compound & system & functional & remark & ²⁷Al isotropic hyperfine coupling constant [MHz] & b(²⁷Al) = (A∥ − A_iso)/2 [MHz] \\
\hline
theta-aluminum oxide & vacancy–vacancy defect pair (V_O–V_Al), charge +2, spin 3/2, on the Al site with 4 O at a mean 1.77 Å and the O site with 3 Al at a mean 1.83 Å, about Cs symmetry, nucleus: Al with 4 O at 1.76 to 1.79 Å, 5.98 Å from the atom with the most spin, mean of 2 alike & r2SCAN on HSE06 geometries & the ground state is unsure; the isotropic part lacks core polarization & -4.73 & 0.32 \\